First-principles data

MnNi2Pd8 (C2/m) by r2SCAN -> density of states at the Fermi energy 0.76 per eV per atom
intermetallic VFe4 (P42/m, no. 84) by r2SCAN -> ρλ figure of merit along the worst transport axis 16.4 ×10⁻¹⁶ Ω m², spin polarization of the current -18 %
HfZrRhZn (P4mm) by r2SCAN -> real relative permittivity (n² − k²) at 633 nm -0.74, optical dielectric constant (imaginary part, 633 nm) 22
La2MgAg3Sn4 (P-4m2) by r2SCAN -> density of states at the Fermi energy 0.32 per eV per atom